Computed values

HfWO4 (100) (P4/nmm), 3.5 Å thick by DFT-r2SCAN (remark: doubtful: the cells may differ in a second way, such as a distortion that only some of them made, so their differences needn't come from the stated change) -> valence band maximum below the vacuum level 3.87 eV
Au4CuGa (Cmmm) by DFT-r2SCAN -> ΔHf -0.08 eV/atom
PtAu3 (C2/m), neutral H at an interstitial site (H_{i}), Pt-rich environment, 32 atoms per supercell by DFT-HSE06 (remark: doubtful: it includes the strain energy of another functional's geometry) -> defect formation enthalpy ΔHf 0.47 eV
Ga5AlN5P (Cm), neutral P on the N site (P_{N}) (site 5 of 5), 36-site supercell by DFT-HSE06 -> theoretical maximum bandgap in the neighbourhood of the Fermi energy 0.929 eV, theoretical HOMO-LUMO gap 0.929 eV
CaScCuSe3 (001) (P21/m), 16.9 Å thick by DFT-r2SCAN -> E_surf 0.37 J/m²
SnGe3 (P2/m) by DFT-r2SCAN -> cell parameter a 7.252 Å, unit-cell parameter b 4.179 Å, c-axis lattice parameter 7.257 Å, theoretical density 5.396 g/cm3, mean nearest-neighbor separation 2.510 Å, lattice parameter β (conventional cell) 109.6 degrees
YAgS2 (100) (C2), 13.3 Å thick by DFT-r2SCAN -> theoretical bandgap 2.02 eV
LiMnSb (P4/nmm), neutral Sb self-interstitial (Sb_{i}), 24-atom supercell, elemental reference states by DFT-r2SCAN (remark: doubtful) -> defect formation enthalpy ΔHf 2.05 eV
Ca2Pt4Al3Si (P-4m2), neutral Al on the Pt site (Al_{Pt}) (site 1 of 3), 30-atom supercell, elemental reference states by DFT-PBEsol -> defect formation enthalpy ΔHf 1.62 eV
Rh5Pt3 (P4/mmm) by DFT-r2SCAN -> theoretical bandgap 0.00 eV
ZrNbB2 (C2) by DFT-r2SCAN -> cell parameter a 3.413 Å, unit-cell parameter b 9.162 Å, c-axis lattice parameter 3.186 Å
Ag3VSe4 (Pmn21), Hf at the vanadium position (Hf_{V}), substituted fraction x = 1/4 by DFT-r2SCAN -> cell parameter a 8.082 Å, unit-cell parameter b 7.180 Å, c-axis lattice parameter 7.061 Å, ⟨dNN⟩ (dopant site, 4-fold coordination) 2.516 Å, lattice volume change on a per-atom basis 1.242 %